At the HSE06 hybrid DFT level, CuGa3P2Te2 [#115] (keeping the CuIn3P2Te2 lattice) shows a theoretical Eg (direct) of 0.430 eV.

At the vdW-DF3-opt2 level, BaPbS2 [Pm] (remark: doubtful: it includes the strain energy of another functional's geometry) shows an E_form of -1.47 eV per atom.